Simulation summary

Task: estimate the harmonic transition-state theory on rev-vdW-DF2 result for the reaction Ru(dmbd)* → Ru* + dmbd* on Al/Ru-terminated RuAl(110) (dmbd: 2,3-dimethylbutadiene) (remark: this method missed its lab check on barriers; a much lower path may exist; DFT didn't follow the whole path).
Answer: log10 of the forward rate constant in s⁻¹ at 200 °C -1.0, log10 of the forward rate constant in s⁻¹ at 300 °C 1.0, log10 of the forward rate constant in s⁻¹ at 400 °C 2.4 and log10(k_rev/s⁻¹) at 300 °C, per site at unit coverages 3.4

Task: estimate the harmonic transition-state theory on rev-vdW-DF2 result for the elementary step CH2CCH* + O* → CHCCH* + OH* on Rh(100) (remark: this method missed its lab check on barriers).
Answer: log10 of the site-normalized forward rate constant in s⁻¹ at unit coverages, 200 °C 2.8, log10 of the site-normalized forward rate constant in s⁻¹ at unit coverages, 300 °C 4.5, log10 of the site-normalized forward rate constant in s⁻¹ at unit coverages, 400 °C 5.8 and log10(k_rev/s⁻¹) at 300 °C, per site at unit coverages 5.9

Q: What does harmonic transition-state theory on RPBE//rev-vdW-DF2 give for the reaction SiF* → F* + Si* on Si-terminated HfSi(210) (axes b < c < a)?
A: The log10 of the forward rate constant in s⁻¹ at 200 °C is 11.5, the log10 of the forward rate constant in s⁻¹ at 300 °C is 11.7, the log10 of the forward rate constant in s⁻¹ at 400 °C is 11.9 and the log10(k_rev/s⁻¹) at 300 °C, per site at unit coverages is 4.7.

Task: estimate the harmonic transition-state theory on rev-vdW-DF2 result for *AlH(CH3)2Cl → *AlH(CH3)Cl + *CH3 on the Al-terminated (10-11) facet of Ni2Al3 (remark: this method missed its lab check on barriers).
Answer: log10 of the forward rate constant in s⁻¹ at 200 °C 8.7, log10 of the forward rate constant in s⁻¹ at 300 °C 9.2, log10 of the forward rate constant in s⁻¹ at 400 °C 9.6 and log10(k_rev/s⁻¹) at 300 °C, per site at unit coverages 4.5

Task: estimate the harmonic transition-state theory on optB88-vdW//rev-vdW-DF2 result for AlHI2(a) → AlHI(a) + I(a) on the Al-terminated (100) face of NiAl (remark: the same calculation in rev-vdW-DF2 missed its lab check on barriers; the saddle has no imaginary mode on a rigid slab; an earlier saddle may be higher).
Answer: log10 of the forward rate constant in s⁻¹ at 200 °C 12.5, log10 of the forward rate constant in s⁻¹ at 300 °C 12.5, log10 of the forward rate constant in s⁻¹ at 400 °C 12.5, log10(k_rev/s⁻¹) at 300 °C, per site at unit coverages 10.0 and log10 of the reaction probability per gas-surface collision at 300 °C 0.0

Task: estimate the harmonic transition-state theory on r2SCAN+rVV10//rev-vdW-DF2 result for dissociation of adsorbed Si(CH3)3 into adsorbed Si(CH3)2 and CH3 on Al/Cu-terminated η2-CuAl(001) (axis setting b < c < a) (remark: the same calculation in rev-vdW-DF2 missed its lab check on barriers).
Answer: log10 of the forward rate constant in s⁻¹ at 200 °C 4.3, log10 of the forward rate constant in s⁻¹ at 300 °C 5.8, log10 of the forward rate constant in s⁻¹ at 400 °C 6.8 and log10(k_rev/s⁻¹) at 300 °C, per site at unit coverages 6.0

Q: What does harmonic transition-state theory on rev-vdW-DF2 give for the reaction Ni(CH2CHCH2)(Cp)* → Ni(CH2CHCH2)* + (Cp)* on Si-terminated NiSi2(111) precovered with 5.2 CH3 per nm² (slab area 1.15 × 10⁻¹⁴ cm² per cell) (remark: this method missed its lab check on clean surfaces' barriers; DFT didn't follow the whole path; may be too fast, as any rise to the separated fragments isn't counted)?
A: The log10 of the forward rate constant in s⁻¹ at 200 °C is 6.6, the log10 of the forward rate constant in s⁻¹ at 300 °C is 7.9, the log10 of the forward rate constant in s⁻¹ at 400 °C is 8.9 and the common logarithm of the reaction probability per surface collision from the gas phase at 300 °C, layer blocking not included is -5.4.

Task: estimate the harmonic transition-state theory on r2SCAN+rVV10//rev-vdW-DF2 result for the reaction Ru(EtCp)* + H* → Ru* + EtCpH* on Ru(10-15) (EtCpH: 1-ethylcyclopentadiene) (remark: the same calculation in rev-vdW-DF2 missed its lab check on barriers; an adsorbate's ring lies on the surface, and has nearly left its metal; the saddle is only one stage's, and another may be higher; DFT didn't follow the whole path).
Answer: log10 of the site-normalized forward rate constant in s⁻¹ at unit coverages, 200 °C -7.4, log10 of the site-normalized forward rate constant in s⁻¹ at unit coverages, 300 °C -3.7 and log10 of the site-normalized forward rate constant in s⁻¹ at unit coverages, 400 °C -1.1

Task: estimate the harmonic transition-state theory on r2SCAN+rVV10//rev-vdW-DF2 result for CCCHCCF2* → CCCHCCF* + F* on θ-CuAl2(101) (Al/Cu-terminated) (remark: the same calculation in rev-vdW-DF2 missed its lab check on barriers; the saddle has no imaginary mode on a rigid slab).
Answer: log10 of the forward rate constant in s⁻¹ at 200 °C 6.9, log10 of the forward rate constant in s⁻¹ at 300 °C 7.8, log10 of the forward rate constant in s⁻¹ at 400 °C 8.5 and log10(k_rev/s⁻¹) at 300 °C, per site at unit coverages -7.3

Q: What does harmonic transition-state theory on r2SCAN+rVV10//rev-vdW-DF2 give for the reaction Mo(CH3C(CH2)(CH3)N)((CH3)3CN)(N(CH3)2)2* → Mo((CH3)3CN)(N(CH3)2)2* + CH3C(CH2)(CH3)N* on Mo/Si-terminated tetragonal MoSi2(110) (remark: the same calculation in rev-vdW-DF2 missed its lab check on barriers; the barrier may be too low, as DFT didn't follow the whole path)?
A: The log10 of the forward rate constant in s⁻¹ at 200 °C is 7.3, the log10 of the forward rate constant in s⁻¹ at 300 °C is 8.4, the log10 of the forward rate constant in s⁻¹ at 400 °C is 9.1 and the log10(k_rev/s⁻¹) at 300 °C, per site at unit coverages is -4.8.

Q: What does harmonic transition-state theory on rev-vdW-DF2 give for the reaction CHCCHCHCHO* + O* → CHCCHCHCO* + OH* on Pt(111) (remark: this method missed its lab check on barriers)?
A: The log10 of the site-normalized forward rate constant in s⁻¹ at unit coverages, 200 °C is 0.5, the log10 of the site-normalized forward rate constant in s⁻¹ at unit coverages, 300 °C is 2.8, the log10 of the site-normalized forward rate constant in s⁻¹ at unit coverages, 400 °C is 4.5 and the log10(k_rev/s⁻¹) at 300 °C, per site at unit coverages is -3.4.

Task: estimate the harmonic transition-state theory on RPBE//rev-vdW-DF2 result for the reaction Ir(EtCp)(cod)* + O* → Ir(cyclo[C(CH2CH2)CHCHCHCH])(cod)* + OH* on Ir(100) (cod: 1,5-cyclooctadiene) (remark: a lower path, on which other bonds change too, may exist).
Answer: log10 of the site-normalized forward rate constant in s⁻¹ at unit coverages, 200 °C -0.4, log10 of the site-normalized forward rate constant in s⁻¹ at unit coverages, 300 °C 1.9 and log10 of the site-normalized forward rate constant in s⁻¹ at unit coverages, 400 °C 3.4

Q: What does harmonic transition-state theory on RPBE//rev-vdW-DF2 give for the reaction CH3CH2CH2* → CH3CHCH2* + H* on Co/Si-terminated CoSi2(110)?
A: The log10 of the forward rate constant in s⁻¹ at 200 °C is 5.8, the log10 of the forward rate constant in s⁻¹ at 300 °C is 7.0, the log10 of the forward rate constant in s⁻¹ at 400 °C is 8.0 and the log10(k_rev/s⁻¹) at 300 °C, per site at unit coverages is 6.5.

Task: estimate the harmonic transition-state theory on rev-vdW-DF2 result for Ta(CH3O)5(NH)(a) + H(a) → Ta(CH3O)4(NH)(a) + CH3OH(a) on an ε-TaN(10-11) slab terminated by N atoms (remark: this method missed its lab check on barriers; a much lower path may exist; further bonds break past the saddle).
Answer: log10 of the site-normalized forward rate constant in s⁻¹ at unit coverages, 200 °C -9.7, log10 of the site-normalized forward rate constant in s⁻¹ at unit coverages, 300 °C -5.7, log10 of the site-normalized forward rate constant in s⁻¹ at unit coverages, 400 °C -2.9 and log10(k_rev/s⁻¹) at 300 °C, per site at unit coverages -2.0

Q: What does harmonic transition-state theory on optB88-vdW//rev-vdW-DF2 give for MoOF4* dissociation to MoF4* + O* on NH/Mo(110) with 10.7 NH species/nm² (slab area 1.12 × 10⁻¹⁴ cm² per cell) (remark: the same calculation in rev-vdW-DF2 missed its lab check on clean surfaces' barriers; the barrier may be too high, as the path starts above the reactants' lowest state; the layer rearranges into a higher form than its reference, and a lower one may exist; no saddle, and the path may rise further; may be too fast, as any rise to the separated fragments isn't counted)?
A: The log10 of the forward rate constant in s⁻¹ at 200 °C is 2.6, the log10 of the forward rate constant in s⁻¹ at 300 °C is 4.4, the log10 of the forward rate constant in s⁻¹ at 400 °C is 5.7 and the common logarithm of the reaction probability per surface collision from the gas phase at 300 °C, layer blocking not included is 0.0.

Q: What does harmonic transition-state theory on rev-vdW-DF2 give for the reaction CN* → C* + N* on Al/Co-terminated CoAl(110) precovered with 3.3 I per nm² (slab area 0.91 × 10⁻¹⁴ cm² per cell) (remark: this method missed its lab check on clean surfaces' barriers)?
A: The log10 of the forward rate constant in s⁻¹ at 200 °C is -12.0, the log10 of the forward rate constant in s⁻¹ at 300 °C is -7.8, the log10 of the forward rate constant in s⁻¹ at 400 °C is -4.8 and the log10(k_rev/s⁻¹) at 300 °C, per site at unit coverages is -4.6.

Task: estimate the harmonic transition-state theory on optB88-vdW//rev-vdW-DF2 result for the reaction Ni(iPr-amd)2* → Ni(CH3CH(CH3)NC(CH2)NCH(CH3)CH3)(iPr-amd)* + H* on Ni/Si-terminated NiSi(111) precovered with 7.8 Ni per nm² (1.54 nm² cell, iPr-amd: N,N'-diisopropylacetamidinate) (remark: the same calculation in rev-vdW-DF2 missed its lab check on clean surfaces' barriers; the surface itself rearranges; close to its periodic image, so may depend on the cell's size; may be too fast, as any rise to the separated fragments isn't counted).
Answer: log10 of the forward rate constant in s⁻¹ at 200 °C 5.9, log10 of the forward rate constant in s⁻¹ at 300 °C 7.1, log10 of the forward rate constant in s⁻¹ at 400 °C 8.0 and log10 of the reaction probability per gas-surface collision at 300 °C 0.0

Q: What does harmonic transition-state theory on rev-vdW-DF2 give for the reaction AlH(Cp)* → AlH* + (Cp)* on Al-terminated D023-ZrAl3(110) (remark: this method missed its lab check on barriers)?
A: The log10 of the forward rate constant in s⁻¹ at 200 °C is 7.8, the log10 of the forward rate constant in s⁻¹ at 300 °C is 8.7, the log10 of the forward rate constant in s⁻¹ at 400 °C is 9.3 and the log10(k_rev/s⁻¹) at 300 °C, per site at unit coverages is 10.1.

Q: What does harmonic transition-state theory on rev-vdW-DF2 give for the SiHCl3* → SiCl3* + H* step on Si-terminated NbSi2(10-12) at a CH3O precoverage of 3.9 nm⁻² (slab area 1.53 × 10⁻¹⁴ cm² per cell) (remark: this method missed its lab check on clean surfaces' barriers; it may split as it lands; the saddle is mainly another motion than the bond's breaking; may be too fast, as any rise to the separated fragments isn't counted)?
A: The log10 of the forward rate constant in s⁻¹ at 200 °C is 9.2, the log10 of the forward rate constant in s⁻¹ at 300 °C is 9.7 and the log10 of the forward rate constant in s⁻¹ at 400 °C is 10.0.

Q: What does harmonic transition-state theory on RPBE//rev-vdW-DF2 give for the reaction HI* → H* + I* on Al/Ir-terminated IrAl(110) precovered with 4.9 I per nm² (1.02 nm² cell) (remark: the reactant is unbound in this method, so this means little)?
A: The log10 of the forward rate constant in s⁻¹ at 200 °C is 11.4, the log10 of the forward rate constant in s⁻¹ at 300 °C is 11.7 and the log10 of the forward rate constant in s⁻¹ at 400 °C is 11.9.

Q: What does harmonic transition-state theory on RPBE//rev-vdW-DF2 give for the reaction Si2H6* → 2 SiH3* on Co/Si-terminated CoSi(100) precovered with 13.7 Si per nm² (1.17 nm² cell) (remark: the reactant is unbound in this method, so this means little)?
A: The log10 of the forward rate constant in s⁻¹ at 200 °C is -0.7, the log10 of the forward rate constant in s⁻¹ at 300 °C is 1.4 and the log10 of the forward rate constant in s⁻¹ at 400 °C is 2.9.

Q: What does harmonic transition-state theory on optB88-vdW//rev-vdW-DF2 give for ligand elimination from Ti(N(CH3)2)4* to Ti(N(CH3)2)3* + N(CH3)2* on the H-covered (13.2 per nm²) Si-terminated (111) face of C54-TiSi2 (slab area 1.82 × 10⁻¹⁴ cm² per cell) (remark: the same calculation in rev-vdW-DF2 missed its lab check on clean surfaces' barriers; the surface itself rearranges; the layer rearranges into a lower form than its reference; the layer has a lower arrangement that the search missed; counts from the reactant's rearranged layer; the top may be too high, as its layer is in a higher form than the reactant's; the search may have missed a lower arrangement of the layer; may include a further rebuilding of the surface; may be too fast, as any rise to the separated fragments isn't counted)?
A: The log10 of the forward rate constant in s⁻¹ at 200 °C is -7.8, the log10 of the forward rate constant in s⁻¹ at 300 °C is -4.7 and the log10 of the forward rate constant in s⁻¹ at 400 °C is -2.5.

Q: What does harmonic transition-state theory on RPBE//rev-vdW-DF2 give for the dissociation of adsorbed H2 into 2 adsorbed H on Al-terminated Al3Ti(110) precovered with Al at 17.1 atoms/nm² (slab area 1.4 × 10⁻¹⁴ cm² per cell) (remark: DFT didn't follow the whole path)?
A: The log10 of the forward rate constant in s⁻¹ at 200 °C is -1.3, the log10 of the forward rate constant in s⁻¹ at 300 °C is 0.6, the log10 of the forward rate constant in s⁻¹ at 400 °C is 1.9, the log10(k_rev/s⁻¹) at 300 °C, per site at unit coverages is 6.5 and the log10 of the reaction probability per gas-surface collision at 300 °C is -11.1.

Task: estimate the harmonic transition-state theory on r2SCAN+rVV10//rev-vdW-DF2 result for SiF2I2(a) → SiFI2(a) + F(a) on the Si-terminated (110) face of Mo5Si3 (remark: the same calculation in rev-vdW-DF2 missed its lab check on barriers; the path may rise further; only an estimate, as no saddle converged).
Answer: log10 of the forward rate constant in s⁻¹ at 200 °C 10.7, log10 of the forward rate constant in s⁻¹ at 300 °C 11.0, log10 of the forward rate constant in s⁻¹ at 400 °C 11.2, log10(k_rev/s⁻¹) at 300 °C, per site at unit coverages 4.5 and log10 of the reaction probability per gas-surface collision at 300 °C -1.2

Task: estimate the harmonic transition-state theory on RPBE//rev-vdW-DF2 result for WOCl4* → WOCl3* + Cl* on I-precovered, Si-terminated tetragonal WSi2(112) (5.6 I/nm²) (slab area 1.24 × 10⁻¹⁴ cm² per cell) (remark: the surface itself rearranges; the layer rearranges into a higher form than its reference, and a lower one may exist; the layer has a lower arrangement that the search missed; the barrier may be too high, as the path starts above the reactants' lowest state; the saddle has no imaginary mode on a rigid slab; may include a further rebuilding of the surface; may be too fast, as any rise to the separated fragments isn't counted; the reactant is unbound in this method, so this means little).
Answer: log10 of the forward rate constant in s⁻¹ at 200 °C 2.0, log10 of the forward rate constant in s⁻¹ at 300 °C 3.7 and log10 of the forward rate constant in s⁻¹ at 400 °C 5.0

Task: estimate the harmonic transition-state theory on optB88-vdW//rev-vdW-DF2 result for the reaction SiH3CH3* → CH3* + SiH3* on Si-terminated MnP-type RhSi(011) (axes b < a < c) precovered with 10.1 F per nm² (slab area 1.58 × 10⁻¹⁴ cm² per cell) (remark: the same calculation in rev-vdW-DF2 missed its lab check on clean surfaces' barriers; the surface itself rearranges; the layer rearranges into a lower form than its reference; the layer has a lower arrangement that the search missed; the saddle has no imaginary mode on a rigid slab; counts from the reactant's rearranged layer; the top may be too high, as its layer is in a higher form than the reactant's; may include a further rebuilding of the surface).
Answer: log10 of the forward rate constant in s⁻¹ at 200 °C -7.0, log10 of the forward rate constant in s⁻¹ at 300 °C -3.7 and log10 of the forward rate constant in s⁻¹ at 400 °C -1.5

Q: What does harmonic transition-state theory on r2SCAN+rVV10//rev-vdW-DF2 give for the reaction Sc(acac)3* → Sc(CH3C(O)CHC(CH2)O)(acac)2* + H* on Al/Sc-terminated Al3Sc(111) precovered with 2.5 CH3CH(CH2)CH3 per nm² (2.03 nm² cell, acac: acetylacetonate) (remark: the same calculation in rev-vdW-DF2 missed its lab check on clean surfaces' barriers; may be too fast, as any rise to the separated fragments isn't counted)?
A: The log10 of the forward rate constant in s⁻¹ at 200 °C is 2.6, the log10 of the forward rate constant in s⁻¹ at 300 °C is 4.4, the log10 of the forward rate constant in s⁻¹ at 400 °C is 5.8 and the common logarithm of the reaction probability per surface collision from the gas phase at 300 °C, layer blocking not included is 0.0.

Q: What does harmonic transition-state theory on RPBE//rev-vdW-DF2 give for the surface reaction CH3CHCHC(ads) → CH3CCHC(ads) + H(ads) on ScSi(010) with mixed Sc/Si termination (c < a < b)?
A: The log10 of the forward rate constant in s⁻¹ at 200 °C is 3.7, the log10 of the forward rate constant in s⁻¹ at 300 °C is 5.2, the log10 of the forward rate constant in s⁻¹ at 400 °C is 6.3 and the log10(k_rev/s⁻¹) at 300 °C, per site at unit coverages is 3.6.